Calculated properties

When the Mo–Au pair (neutral atoms, isolated) (lowest electronic state found, relative to the separate atoms) is calculated with scalar-relativistic r²SCAN (remark: not checked against measurements), the interaction energy (2.4 Å apart) is -2.162 eV.

We ran scalar-relativistic ωB97M-V on the B–Sr pair (neutral atoms, isolated) (lowest electronic state found, relative to the separate atoms) (remark: not checked against measurements) and found that its interaction energy (1.5 Å apart) is 6.384 eV, its interaction energy (1.6 Å apart) is 4.577 eV, its interaction energy (1.8 Å apart) is 2.289 eV, its interaction energy (2 Å apart) is 0.622 eV and its interaction energy (2.2 Å apart) is -0.201 eV.

When the Zn–Zr pair (neutral atoms, isolated) (lowest electronic state found, relative to the separate atoms) is calculated with scalar-relativistic LDA (remark: not checked against measurements), the interaction energy (2.2 Å apart) is -0.298 eV, the interaction energy (2.4 Å apart) is -0.838 eV and the interaction energy (2.6 Å apart) is -0.977 eV.

When the Zn–Br pair (neutral atoms, isolated) (lowest electronic state found, relative to the separate atoms) is calculated with scalar-relativistic MP2 (remark: not checked against measurements), the interaction energy (1.4 Å apart) is 16.78 eV, the interaction energy (1.5 Å apart) is 9.868 eV, the interaction energy (1.6 Å apart) is 5.332 eV, the interaction energy (1.8 Å apart) is 0.506 eV, the interaction energy (2 Å apart) is -1.334 eV and the interaction energy (2.2 Å apart) is -1.831 eV.

We ran scalar-relativistic Hartree-Fock on the K–Ta pair (neutral atoms, isolated) (lowest electronic state found, relative to the separate atoms) (remark: not checked against measurements; lacks spin-orbit coupling, which matters here) and found that its interaction energy (2.8 Å apart) is 0.589 eV.

We ran scalar-relativistic PBE0 on the Zr–La pair (neutral atoms, isolated) (lowest electronic state found, relative to the separate atoms) (remark: not checked against measurements) and found that its interaction energy (0.8 Å apart) is 627.8 eV, its interaction energy (0.9 Å apart) is 400.0 eV, its interaction energy (1 Å apart) is 263.0 eV, its interaction energy (1.1 Å apart) is 174.4 eV, its interaction energy (1.2 Å apart) is 115.6 eV and its interaction energy (1.3 Å apart) is 76.55 eV.

We ran scalar-relativistic MP2 on an isolated pair of neutral Fe and Re atoms (lowest electronic state found, relative to the separate atoms) (remark: not checked against measurements; lacks spin-orbit coupling, which matters here; far from CCSD(T), as second order isn't enough) and found that its interaction energy (1.3 Å apart) is 20.35 eV, its interaction energy (1.4 Å apart) is 8.584 eV and its interaction energy (1.5 Å apart) is 1.968 eV.

When an isolated pair of neutral H and Fe atoms (lowest electronic state found, relative to the separate atoms) is calculated with scalar-relativistic LDA (remark: not checked against measurements), the interaction energy (0.05 Å apart) is 5223.4 eV, the interaction energy (0.07 Å apart) is 3308.4 eV, the interaction energy (0.1 Å apart) is 1960.0 eV, the interaction energy (0.125 Å apart) is 1383.7 eV, the interaction energy (0.15 Å apart) is 1027.2 eV and the interaction energy (0.2 Å apart) is 617.0 eV.

We ran scalar-relativistic CCSD(T) on the Cu–Se pair (neutral atoms, isolated) (lowest electronic state found, relative to the separate atoms) (remark: not checked against measurements) and found that its interaction energy (1.3 Å apart) is 21.64 eV, its interaction energy (1.4 Å apart) is 12.44 eV, its interaction energy (1.5 Å apart) is 6.540 eV, its interaction energy (1.6 Å apart) is 2.764 eV, its interaction energy (1.8 Å apart) is -1.062 eV and its interaction energy (2 Å apart) is -2.346 eV.

When the Nb–Sb pair (neutral atoms, isolated) (lowest electronic state found, relative to the separate atoms) is calculated with scalar-relativistic CCSD(T) (remark: not checked against measurements), the interaction energy (1.6 Å apart) is 21.35 eV, the interaction energy (1.8 Å apart) is 7.949 eV, the interaction energy (2 Å apart) is 1.206 eV, the interaction energy (2.2 Å apart) is -1.625 eV and the interaction energy (2.4 Å apart) is -2.481 eV.

When the Al–Os pair (neutral atoms, isolated) (lowest electronic state found, relative to the separate atoms) is calculated with scalar-relativistic PBE0 (remark: not checked against measurements; lacks spin-orbit coupling, which matters here), the interaction energy (1.5 Å apart) is 10.89 eV, the interaction energy (1.6 Å apart) is 5.909 eV, the interaction energy (1.8 Å apart) is 0.252 eV, the interaction energy (2 Å apart) is -1.933 eV and the interaction energy (2.2 Å apart) is -2.658 eV.

When the He–Rb pair (neutral atoms, isolated) (lowest electronic state found, relative to the separate atoms) is calculated with scalar-relativistic MP2 (remark: not checked against measurements), the interaction energy (0.07 Å apart) is 8898.7 eV, the interaction energy (0.1 Å apart) is 5216.6 eV, the interaction energy (0.125 Å apart) is 3629.9 eV, the interaction energy (0.15 Å apart) is 2635.6 eV, the interaction energy (0.2 Å apart) is 1517.1 eV and the interaction energy (0.25 Å apart) is 960.8 eV.

We ran scalar-relativistic r²SCAN on an isolated pair of neutral Ge and Pb atoms (lowest electronic state found, relative to the separate atoms) (remark: not checked against measurements) and found that its interaction energy (0.35 Å apart) is 9061.8 eV, its interaction energy (0.4 Å apart) is 6253.1 eV, its interaction energy (0.45 Å apart) is 4425.1 eV, its interaction energy (0.5 Å apart) is 3159.3 eV, its interaction energy (0.6 Å apart) is 1675.7 eV and its interaction energy (0.7 Å apart) is 959.4 eV.

We ran scalar-relativistic r²SCAN on an isolated pair of neutral Cr and Bi atoms (lowest electronic state found, relative to the separate atoms) (remark: not checked against measurements) and found that its interaction energy (0.7 Å apart) is 800.8 eV, its interaction energy (0.8 Å apart) is 481.6 eV, its interaction energy (0.9 Å apart) is 305.0 eV and its interaction energy (1 Å apart) is 200.3 eV.

We ran scalar-relativistic Hartree-Fock on the Na–Fe pair (neutral atoms, isolated) (lowest electronic state found, relative to the separate atoms) (remark: not checked against measurements) and found that its interaction energy (1.6 Å apart) is 6.859 eV, its interaction energy (1.8 Å apart) is 4.190 eV, its interaction energy (2 Å apart) is 2.701 eV, its interaction energy (2.2 Å apart) is 1.683 eV and its interaction energy (2.4 Å apart) is 0.989 eV.

When the C–Hg pair (neutral atoms, isolated) (lowest electronic state found, relative to the separate atoms) is calculated with scalar-relativistic Hartree-Fock (remark: not checked against measurements), the interaction energy (1.8 Å apart) is 1.341 eV and the interaction energy (2 Å apart) is 0.332 eV.